[DFT-r2SCAN] manganese nickel arsenide (MnNiAs) [P-62m], (11-21) surface, NiAs-terminated, with Mn beneath: work function = 4.49 eV
[DFT-r2SCAN] C15 Ir2Ho(100), terminated by 2 Ir, with Ho beneath: work function = 4.70 eV
[DFT-r2SCAN] MnPt4Zn3 [I4/mmm], (101) surface, ending in Zn over Pt, Zn, Pt and Mn: work function = 4.58 eV
[DFT-r2SCAN] neodymium nickel germanide (NdNiGe3) [Cmmm], (001) surface, NdGe-terminated, with NiGe2 beneath: work function = 3.35 eV
[DFT-r2SCAN] Mg2Ni3Rh intermetallic [R-3m], (0001) surface, terminated by 3 Ni, with Mg beneath: work function = 4.80 eV
[DFT-r2SCAN] Ba5InGa2 intermetallic [I4/mcm], (112) surface, terminated by 2 Ba, with Ba beneath: work function = 2.10 eV
[DFT-r2SCAN] zirconium selenide (Zr2Se) [Pnnm], (110) surface, Se-terminated, with Zr beneath: work function = 3.73 eV
[DFT-r2SCAN] MnFeGa intermetallic [I4mm], (001) surface, Mn-terminated, with Fe beneath: work function = 3.48 eV
[DFT-r2SCAN] gadolinium rhenium boride (Gd2Re3B6) [C2/c], (001) surface, Gd-terminated, with B beneath: work function = 2.74 eV
[DFT-r2SCAN] pyrite-type FeSe2(110), terminated by half a layer of Se, with FeSe and Se beneath: work function = 5.09 eV
[DFT-r2SCAN] Ru2SrSiP(101) [I4mm], Si-terminated, with Ru beneath: work function = 4.58 eV
[DFT-r2SCAN] Sc4CON2 [I4/mmm], (100) surface, ending in Sc4CON2 over Sc4CON2: work function = 3.29 eV
[DFT-r2SCAN] Np2Co2In intermetallic [P4/mbm], (100) surface, terminated by half a layer of In, with Co beneath: work function = 3.76 eV
[r²SCAN+rVV10] indium bismuth telluride (In3BiTe) [P21/m], (001) surface, In-terminated, with Te beneath: work function = 4.19 eV
[DFT-r2SCAN] HfMn6Sn6 intermetallic [P6/mmm], (0001) surface, terminated by half a layer of Sn, with Sn beneath: work function = 4.60 eV
[DFT-r2SCAN] Ti5NbC5 [C2/m], (20-1) surface, ending in Ti over NbC3: work function = 3.80 eV
[DFT-r2SCAN] ZrCu5 intermetallic [F-43m], (100) surface, Cu-terminated, with 2 Cu beneath: work function = 4.58 eV
[DFT-r2SCAN] nickel thallium sulfide (Ni3Tl2S2) [R-3m], (01-12) surface, NiTl2-terminated, with S beneath: work function = 3.90 eV
[DFT-r2SCAN] Sc4RuPt3 intermetallic [P4/mmm], (104) surface, Sc4RuPt3-terminated, with Sc4RuPt3 beneath: work function = 3.91 eV
[DFT-r2SCAN] lanthanum cobalt silicide (LaCoSi3) [I4mm], (101) surface, Si-terminated, with Si and Co beneath: work function = 4.79 eV
[DFT-r2SCAN] Ca5Ga3 intermetallic [I4/mcm], (101) surface, terminated by half a layer of Ca, with Ga, Ca and Ca beneath: work function = 3.06 eV
[DFT-r2SCAN] Hf3Ge [P42/n], (100) surface, ending in Hf over Ge and Hf: work function = 3.62 eV
[DFT-r2SCAN] HoMgIn [P-62m], (0001) surface, ending in Mg3In2 over Ho3In: work function = 3.90 eV
[DFT-r2SCAN] neodymium aluminum germanide (Nd2AlGe6) [C2/m], (110) surface, Ge-terminated, with Nd beneath: work function = 3.74 eV
[DFT-r2SCAN] Y5ScMg4 intermetallic [P4/mmm], (100) surface, terminated by Sc0.5Mg1.5 (out of ScMg4), with 5 Y beneath: work function = 3.21 eV
[DFT-r2SCAN] Y5Ge3C(0001) [P63/mcm], terminated by half a layer of Y2C, with Y3Ge3 beneath: work function = 2.48 eV
[DFT-r2SCAN] Co3Ni intermetallic [Pm-3m], (110) surface, terminated by half a layer of Co, with CoNi beneath: work function = 4.49 eV
[DFT-r2SCAN] europium zinc germanide (EuZnGe) [P63/mmc], (10-10) surface, terminated by 2 Eu, with ZnGe beneath: work function = 2.43 eV
[DFT-r2SCAN] LaZn2GaAl intermetallic [Imm2], (011) surface, terminated by half a layer of La, with Zn beneath: work function = 3.03 eV
[DFT-r2SCAN] yttrium magnesium iron carbide (Y2MgFeC) [P4/mmm], (100) surface, YMg-terminated, with YFeC beneath: work function = 3.77 eV
[DFT-r2SCAN] full-Heusler PbPd2Sc(100), terminated by half a layer of Pd, with ScPb beneath: work function = 4.22 eV
[DFT-r2SCAN] aluminum titanium oxide (Al2Ti7O15) [C2/m], (100) surface, O-terminated, with O and Al beneath: work function = 5.16 eV